1. w-AlN, N self-interstitial complexed with a N self-interstitial (N_i–N_i), charge +1, spin 1/2, about C1 symmetry, nucleus: N with 1 N at 1.39 Å and 3 Al at 1.88 to 1.97 Å, 2.38 Å from the atom with the most spin: DFT-HSE06 ¹⁴N isotropic hyperfine coupling constant 3.87 MHz, axial part b of the ¹⁴N hyperfine interaction (A∥ = a_iso + 2b) 3.45 MHz, ¹⁴N nuclear quadrupole coupling constant 5.24 MHz, asymmetry of the EFG tensor 0.02, Voronoi atomic spin population ρ 0.054 electrons, s-orbital spin population in the atom's PAW sphere 0.002 electrons
2. wurtzite GaN, N-site As complexed with a F interstitial defect (As_N–F_i), charge 0, spin 1/2, about Cs symmetry, nucleus: N with 4 Ga at 1.92 to 1.98 Å, 3.17 Å from the atom with the most spin: DD-PBE0 on HSE06 geometries (remark: this charge is never the stable one) ¹⁴N isotropic hyperfine coupling constant 15.4 MHz, axial part b of the ¹⁴N hyperfine interaction (A∥ = a_iso + 2b) 5.30 MHz, ¹⁴N nuclear quadrupole coupling constant 0.47 MHz, Voronoi atomic spin population ρ 0.101 electrons
3. h-BN [P63/mmc], N on B's site next to interstitial H, at the measured lattice, charge 0, spin 1/2, about Cs symmetry, nucleus: N with 2 N at 1.40 Å, part of the defect and with the most spin: DFT-HSE06 ¹⁴N isotropic hyperfine coupling constant 42.2 MHz, axial part b of the ¹⁴N hyperfine interaction (A∥ = a_iso + 2b) 40.2 MHz, ¹⁴N nuclear quadrupole coupling constant 4.59 MHz, asymmetry of the EFG tensor 0.61, Voronoi atomic spin population ρ 0.660 electrons, s-orbital spin population in the atom's PAW sphere 0.023 electrons